DFT results

According to DFT (r2SCAN), Hf substituting for Ca in CsCl-type CaTl (Pm-3m) (6.25% Hf) has a lattice constant a of 3.835 Å, a mean distance from the doped site to its 8 nearest neighbours of 3.181 Å and a change in volume per atom of -1.720 %.

According to DFT (r2SCAN), LiCo<sub>6</sub>P<sub>4</sub> (P-6m2) has a lattice constant a of 6.468 Å and a lattice constant c of 3.316 Å.